{"formula": "Mg3HfAu4", "sg": "P4/mmm", "case": "(110) facet, 11.4 Å film", "xc": "MS-PBEl", "work function Φ [eV]": 4.01}
{"formula": "InSnBr3", "sg": "R3c", "case": "(11-20) facet, 15.9 Å film", "xc": "r2SCAN meta-GGA", "remark": "doubtful: it includes the strain energy of another functional's geometry", "surface formation energy [J m⁻²]": 0.08}
{"formula": "Ca3SiO", "sg": "Imma", "case": "point defect P_Si, 1 in 8", "xc": "GGA-PBEsol", "remark": "doubtful", "energy of substitution [eV]": -0.88}
{"formula": "YAgS2", "sg": "P3m1", "case": "(11-20) facet, 6.0 Å film", "xc": "HSE06 hybrid DFT", "average distance from each atom to its closest neighbor [Å]": 2.486, "film thickness t from the outermost nuclear positions [Å]": 4.244, "shortest nearest-neighbor distance [Å]": 2.368}